First-principles data

Compound & Symmetry & Case & Functional & Remark & Result \\
\hline
ordered InSbTe$_{0.5}$Se$_{2.5}$ & No. 6 & - & BEEF-vdW & - & volume 30.3 Å³ per atom \\
BaSrScAsO$_6$ & No. 216 & - & PBEsol & - & shear modulus (Hill average) 105.5 GPa; Young's modulus (Hill average) 260.5 GPa; elastic constant C11 295.4 GPa; elastic constant C12 97.27 GPa; elastic constant C44 110.0 GPa \\
CGeSi4 & P3m1 & - & PET-OMAD-S (machine-learned potential) & - & volume 17.0 Å³ per atom \\
Al6NP4As & P3m1 & - & PBEsol & without LO-TO splitting & highest zone-center phonon frequency 685 cm⁻¹ \\
ordered Sr$_{0.25}$Ca$_{0.75}$S & No. 123 & +1.5% uniaxial strain along [110], other dimensions held & vdW-DF2 & - & lowest optical phonon at the zone centre (negative if imaginary) 71.61 cm⁻¹ \\
ZrMo$_2$AlN$_4$ & No. 156 & on the lattice of WMo2AlN4 & AM05 & - & density of states within about 0.2 eV of the Fermi level 0.520 states/eV per atom \\
Mo$_2$Si & No. 140 & - & LDA & - & density of states within about 0.4 eV of the Fermi level 0.731 states/eV per atom \\
V$_2$PdAuS$_4$ & No. 164 & - & PET-MAD-S 1.6 (machine-learned potential) & - & lowest optical phonon at the zone centre (negative if imaginary) 45.80 cm⁻¹ \\
CsKBrI & R3m & +1% uniaxial strain along [0001] & PBEsol & - & energy relative to the unstrained cell 0.138 meV/atom; uniaxial stress, positive in tension 0.100 GPa \\
ordered BaGe$_{1.5}$Si$_{0.5}$ & No. 187 & - & PBEsol & - & volume 26.6 Å³ per atom \\
SnPS$_3$ & No. 148 & -2% uniaxial strain along [11-20] & HSE06 & - & calculated smallest direct gap 2.395 eV \\
Cu$_4$Zn$_2$Al & No. 139 & - & MACE-MPA-0 (machine-learned potential) & - & bulk modulus 97 GPa \\
Li$_2$SrSe$_2$ & No. 164 & - & PBEsol & - & volume 22.7 Å³ per atom \\
Li$_2$YScSe$_4$ & No. 10 & - & r2SCAN & - & volume 21.9 Å³ per atom \\
Mg$_6$TiO$_8$ & No. 225 & +1.5% uniaxial strain along [001], other dimensions held & MS1 & - & energy relative to the unstrained cell 1.502 meV/atom; uniaxial stress, positive in tension 3.491 GPa \\
YNi$_2$Zn$_4$ & No. 139 & - & HSE06 & - & lowest optical phonon at the zone centre (negative if imaginary) 88.26 cm⁻¹ \\